{"compound": "CuBr", "system": "sheet", "method": "GGA-PBE", "remark": "without LO-TO splitting", "highest optical phonon frequency at Γ [cm-1]": 171}